DFT results

| Crystal | Symmetry | Case | Theory | Remark | Result |
|---|---|---|---|---|---|
| Si | - | complex formed by Cr at an interstitial site and a substitutional Al dopant, charge 0, spin 5/2, about C3v symmetry, nucleus: Si with 4 Si at 2.36 Å, 4.53 Å from the atom with the most spin, mean of 3 alike | r2SCAN on HSE06 geometries | - | net unpaired spin inside the atomic Voronoi polyhedron 0.009 electrons |
| 4H-SiC | - | W substitutional on Si, 4H polytype, charge 0, spin 1, on the quasi-cubic site of Si, about C3v symmetry, nucleus: Si with 4 C at 1.87 to 1.89 Å, 3.2 Å from the atom with the most spin, mean of 3 alike | DD-PBE0 on HSE06 geometries | - | net unpaired spin inside the atomic Voronoi polyhedron 0.024 electrons |
| beta-Si3N4 | - | Ta at an interstitial site, charge -2, spin 1/2, about C1 symmetry, nucleus: Si with 4 N at 1.73 to 1.76 Å, 3.51 Å from the atom with the most spin | DD-PBE0 on HSE06 geometries | a lower, rearranged state exists | net unpaired spin inside the atomic Voronoi polyhedron 0.006 electrons |
| monoclinic HfO2 | P21/c | Co at an interstitial site, charge 0, spin 1/2, about C1 symmetry, nucleus: Hf with 7 O at 2.10 to 2.26 Å and 1 Co at 2.75 Å, 2.75 Å from the atom with the most spin | DD-PBE0 on HSE06 geometries | - | net unpaired spin inside the atomic Voronoi polyhedron -0.113 electrons |
| quartz (SiO2) | P3221 | Pb substitutional on Si, charge +1, spin 1/2, about C1 symmetry, nucleus: Si with 4 O at 1.58 to 1.70 Å, 1.7 Å from the atom with the most spin | DFT-HSE06 | HSE06, which gave the structure, may spread the hole too far | net unpaired spin inside the atomic Voronoi polyhedron -0.016 electrons; s-orbital spin population in the atom's PAW sphere -0.004 electrons; net p-electron spin within the atom's projector augmented-wave sphere -0.011 electrons; N_d↑ − N_d↓ in the atom's PAW sphere -0.005 electrons |